* BaZnGeO (space group P4/nmm): r²SCAN+rVV10 crystallographic density D<sub>x</sub> 6.13 g/cm3, formation energy with respect to competing phases 170 meV atom⁻¹, cohesive energy 4.04 eV/atom, density of states at the Fermi level 0.17 per eV per atom